{"compound": "B2 YZn", "space_group": "Pm-3m", "system": "-1% biaxial strain in the (001) plane", "measured": "unstrained YZn (Pm-3m): band gap 0 eV (a metal, no gap)", "method": "PBEsol", "theoretical Eg [eV]": 0.00}
{"compound": "WTaCSi", "space_group": "#156", "method": "WC", "theoretical Eg [eV]": 0.00}